bare rutile TiO2(110), ordered monolayer of the thiol C12H23F3S (R-SH → RS* + H*, R = 12,12,12-trifluorododecyl, H* on a surface anion)
functional: optB88-vdW on rev-vdW-DF2 geometries
remark: not checked against measurements; sensitive to the slab's thickness; a small difference, which magnifies errors; at one density or more, not every molecule is bonded to the surface; at one density or more, protons moved, so the layer isn't quite the equation's product
reaction energy per added molecule (on going from 3.49 to 3.92 per nm², negative if favourable): -1.5 eV

bare CoSi2(111), ending in a Si-Co-Si trilayer, ordered monolayer of the carboxylic acid C11H5F17O2 (R-COOH → RCOO* + ½ H2, R = 1H,1H,2H,2H-perfluorodecyl)
functional: BEEF-vdW on rev-vdW-DF2 geometries
remark: not checked against measurements; a small difference, which magnifies errors
reaction energy per added molecule (on going from 2.34 to 2.73 per nm², negative if favourable): -1.1 eV
reaction energy per added molecule (on going from 2.73 to 3.28 per nm², negative if favourable): -2.9 eV